Computed values

| Compound | Space group | Case | experimental value | Functional | Remark | Formation energy [eV per atom] |
|---|---|---|---|---|---|---|
| ordered Mg0.25Cd0.5Zn0.25S | P3m1 | - | - | LDA | doubtful: it includes the strain energy of another functional's geometry | -0.9 |
| Sc10CrBi5 | I422 | - | - | PBE | - | -0.4 |
| ordered Mg0.5Zn0.5O | Pmn21 | - | - | PBE | - | -2.0 |
| AgPbAs | P42/mmc | - | - | SevenNet-0 (machine-learned potential) | - | 0.2 |
| Mn2ZnCoGe2 | P-6m2 | - | - | AM05 | - | 0.0 |
| PbHg2SeTe2 | Imm2 | - | - | LDA | - | -0.1 |
| ThCu2Ge2 | P4/nmm | - | - | r²SCAN | - | -0.5 |
| Li2TaPO6 | R3 | - | - | PW91 | doubtful: it includes the strain energy of another functional's geometry | -2.3 |
| ordered In0.5Ga0.5S | P3m1 | - | - | MACE-MPA-0+D3(BJ) (machine-learned potential) | - | -0.6 |
| MoSeTe | P-6m2 | - | - | rVV10 | - | -0.4 |
| Sm5Co2Al4 | Pbam | - | - | PBE | - | -0.3 |
| ZnS | P63mc | starting from P63mc structure 1 | ZnS (sphalerite, F-43m): formation enthalpy -206 kJ/mol (298 K) | PBEsol | doubtful: the k-mesh, or the interpolation on it, may be too coarse | -0.8 |